Calculated properties

| Compound | System | Method | Remark | Result |
|---|---|---|---|---|
| COD overlayer on Rh(111) | 1.57 nm² cell, cod: 1,5-cyclooctadiene | optB88-vdW//rev-vdW-DF2 | not checked against measurements; the surface itself rearranges; at best metastable in rev-vdW-DF2; a forced packing, past saturation | coverage-averaged adsorption energy at 5.1/nm², per adsorbate, negative when stable 1.40 eV |
| an adlayer of NO on Si-terminated C54-TiSi2(111) | 1.36 nm² cell | r²SCAN+rVV10//rev-vdW-DF2 | not checked against measurements; the surface itself rearranges; at best metastable in rev-vdW-DF2; a structure isn't fully relaxed | coverage-averaged adsorption energy at 10.3/nm², per adsorbate, negative when stable -2.13 eV |
| NO* adlayer on Mo–Si-terminated tetragonal MoSi2(110) | 1.25 nm² surface supercell | RPBE//rev-vdW-DF2 | not checked against measurements | coverage-averaged adsorption energy at 2.4/nm², per adsorbate, negative when stable -2.37 eV; coverage-averaged adsorption energy at 5.6/nm², per adsorbate, negative when stable -2.00 eV; coverage-averaged adsorption energy at 8.0/nm², per adsorbate, negative when stable -1.70 eV; coverage-averaged adsorption energy at 8.8/nm², per adsorbate, negative when stable -1.56 eV; coverage-averaged adsorption energy at 9.6/nm², per adsorbate, negative when stable -1.45 eV |
| PF3(ads) layer on NiSi(010) (Ni/Si-term., b < a < c) | 1.16 nm² surface supercell | r²SCAN+rVV10//rev-vdW-DF2 | not checked against measurements; the surface itself rearranges | coverage-averaged adsorption energy at 4.3/nm², per adsorbate, negative when stable -1.33 eV; coverage-averaged adsorption energy at 5.2/nm², per adsorbate, negative when stable -1.28 eV |
| tungsten (110) substrate carrying an adsorbed layer of atomic zinc | 1.14 nm² surface supercell | RPBE//rev-vdW-DF2 | not checked against measurements; lies above a mixture of thinner and denser layers in rev-vdW-DF2 | coverage-averaged adsorption energy at 2.6/nm², per adsorbate, negative when stable -1.21 eV; coverage-averaged adsorption energy at 5.3/nm², per adsorbate, negative when stable -1.30 eV; coverage-averaged adsorption energy at 7.9/nm², per adsorbate, negative when stable -1.35 eV; coverage-averaged adsorption energy at 10.5/nm², per adsorbate, negative when stable -1.41 eV; coverage-averaged adsorption energy at 16.7/nm², per adsorbate, negative when stable -1.23 eV |
| CO adsorbed on Si-terminated tetragonal WSi2(112) | 1.24 nm² surface supercell | rev-vdW-DF2 | not checked against measurements; at best metastable in rev-vdW-DF2; a forced packing, past saturation | coverage-averaged adsorption energy at 12.9/nm², per adsorbate, negative when stable -0.35 eV |
| NO/Mo(321) | 1.11 nm² surface supercell | rev-vdW-DF2 | the surface itself rearranges; lies above a mixture of thinner and denser layers in rev-vdW-DF2 | coverage-averaged adsorption energy at 14.4/nm², per adsorbate, negative when stable -2.88 eV |
| NO* on Hf/N-terminated HfN(100) | 1.03 nm² surface supercell | RPBE//rev-vdW-DF2 | not checked against measurements; the surface itself rearranges; the program warned about an electronic state; may be far too high, as forms that rebuild the surface were set aside | coverage-averaged adsorption energy at 8.8/nm², per adsorbate, negative when stable -1.57 eV |
| COD overlayer on Ir(111) | 1.03 nm² cell, cod: 1,5-cyclooctadiene | RPBE//rev-vdW-DF2 | not checked against measurements; at best metastable in rev-vdW-DF2; a forced packing, past saturation | coverage-averaged adsorption energy at 4.8/nm², per adsorbate, negative when stable 3.45 eV |
| Al-terminated Al3Ta(110) with an adlayer of CO | 1.4 nm² surface supercell | rev-vdW-DF2 | not checked against measurements | coverage-averaged adsorption energy at 12.9/nm², per adsorbate, negative when stable -0.67 eV |
| CH3 on CsCl-type RuSi(110) with mixed Ru/Si termination | 0.97 nm² surface supercell | r²SCAN+rVV10//rev-vdW-DF2 | not checked against measurements | coverage-averaged adsorption energy at 1.0/nm², per adsorbate, negative when stable -1.68 eV; coverage-averaged adsorption energy at 4.1/nm², per adsorbate, negative when stable -1.73 eV; coverage-averaged adsorption energy at 6.2/nm², per adsorbate, negative when stable -1.66 eV; coverage-averaged adsorption energy at 7.2/nm², per adsorbate, negative when stable -1.65 eV; coverage-averaged adsorption energy at 8.2/nm², per adsorbate, negative when stable -1.66 eV; coverage-averaged adsorption energy at 9.3/nm², per adsorbate, negative when stable -1.58 eV |
| CH3-covered Al-terminated θ-CuAl2(001) | 1.46 nm² surface supercell | RPBE//rev-vdW-DF2 | not checked against measurements | coverage-averaged adsorption energy at 0.7/nm², per adsorbate, negative when stable -1.95 eV; coverage-averaged adsorption energy at 2.7/nm², per adsorbate, negative when stable -1.96 eV; coverage-averaged adsorption energy at 5.5/nm², per adsorbate, negative when stable -1.89 eV; coverage-averaged adsorption energy at 8.2/nm², per adsorbate, negative when stable -1.68 eV; coverage-averaged adsorption energy at 9.6/nm², per adsorbate, negative when stable -1.46 eV |
| NH3 adsorbed on IrSi(011) with Si termination (axes b < a < c) | 1.57 nm² surface supercell | RPBE//rev-vdW-DF2 | not checked against measurements; the program warned about an electronic state | coverage-averaged adsorption energy at 5.1/nm², per adsorbate, negative when stable -0.31 eV |
| an adlayer of NH3 on Si/Ti-terminated Ti5Si3(0001) | 1.44 nm² cell | RPBE//rev-vdW-DF2 | not checked against measurements; its magnetic state may differ from rev-vdW-DF2's | coverage-averaged adsorption energy at 6.3/nm², per adsorbate, negative when stable -0.44 eV |
| adlayer of tmeda on Co/Si-terminated CoSi2(110) | 1.62 nm² cell, tmeda: tetramethylethylenediamine | rev-vdW-DF2 | not checked against measurements | coverage-averaged adsorption energy at 0.6/nm², per adsorbate, negative when stable -1.50 eV; coverage-averaged adsorption energy at 1.2/nm², per adsorbate, negative when stable -1.36 eV; coverage-averaged adsorption energy at 1.9/nm², per adsorbate, negative when stable -1.14 eV; coverage-averaged adsorption energy at 2.5/nm², per adsorbate, negative when stable -1.03 eV |
| Si-terminated TaSi2(10-12) with an adlayer of CO | 1.53 nm² surface supercell | r²SCAN+rVV10//rev-vdW-DF2 | not checked against measurements | coverage-averaged adsorption energy at 0.7/nm², per adsorbate, negative when stable -1.49 eV; coverage-averaged adsorption energy at 2.0/nm², per adsorbate, negative when stable -1.44 eV; coverage-averaged adsorption energy at 3.9/nm², per adsorbate, negative when stable -1.40 eV; coverage-averaged adsorption energy at 5.9/nm², per adsorbate, negative when stable -1.32 eV; coverage-averaged adsorption energy at 9.8/nm², per adsorbate, negative when stable -0.96 eV; coverage-averaged adsorption energy at 13.1/nm², per adsorbate, negative when stable -0.80 eV |
| an adlayer of CO on Co/Si-terminated CoSi(100) | 1.17 nm² cell | r²SCAN+rVV10//rev-vdW-DF2 | not checked against measurements; at best metastable in rev-vdW-DF2; a forced packing, past saturation; the slab's lower magnetic state isn't used | coverage-averaged adsorption energy at 14.5/nm², per adsorbate, negative when stable -0.89 eV |
| an adlayer of CO on Ru(10-11) | 0.93 nm² cell | RPBE//rev-vdW-DF2 | a forced packing, past saturation | coverage-averaged adsorption energy at 16.2/nm², per adsorbate, negative when stable -0.64 eV |
| CO-covered Sc/Si-terminated ScSi(010) (c < a < b setting) | 1.16 nm² surface supercell | rev-vdW-DF2 | not checked against measurements; the surface itself rearranges | coverage-averaged adsorption energy at 10.3/nm², per adsorbate, negative when stable -1.09 eV |
| layer of NO adsorbed on the silicon-terminated (210) face of TiSi (indexed with b < c < a) | 0.97 nm² surface supercell | RPBE//rev-vdW-DF2 | not checked against measurements; the surface itself rearranges; at best metastable in rev-vdW-DF2 | coverage-averaged adsorption energy at 12.3/nm², per adsorbate, negative when stable -1.28 eV |
| an adlayer of NO on Al-terminated γ-TiAl(110) | 1.37 nm² cell | rev-vdW-DF2 | not checked against measurements; at best metastable in rev-vdW-DF2; the program warned about an electronic state | coverage-averaged adsorption energy at 11.7/nm², per adsorbate, negative when stable -2.65 eV |
| Si-terminated NiSi2(111) with an adlayer of NO | 1.15 nm² surface supercell | optB88-vdW//rev-vdW-DF2 | not checked against measurements; the surface itself rearranges; at best metastable in rev-vdW-DF2 | coverage-averaged adsorption energy at 7.8/nm², per adsorbate, negative when stable -2.19 eV; coverage-averaged adsorption energy at 8.7/nm², per adsorbate, negative when stable -2.18 eV |
| Si-terminated NbSi2(10-12) with an adlayer of NO | 1.53 nm² surface supercell | r²SCAN+rVV10//rev-vdW-DF2 | not checked against measurements; the surface itself rearranges; at best metastable in rev-vdW-DF2; lies above a mixture of thinner and denser layers in rev-vdW-DF2; may be too high, as it was run without spin | coverage-averaged adsorption energy at 9.1/nm², per adsorbate, negative when stable -2.17 eV |
| PF3/Co(0001) | 0.85 nm² surface supercell | RPBE//rev-vdW-DF2 | not checked against measurements | coverage-averaged adsorption energy at 1.2/nm², per adsorbate, negative when stable -0.85 eV; coverage-averaged adsorption energy at 2.4/nm², per adsorbate, negative when stable -0.82 eV; coverage-averaged adsorption energy at 3.5/nm², per adsorbate, negative when stable -0.80 eV; coverage-averaged adsorption energy at 4.7/nm², per adsorbate, negative when stable -0.78 eV; coverage-averaged adsorption energy at 5.9/nm², per adsorbate, negative when stable -0.08 eV |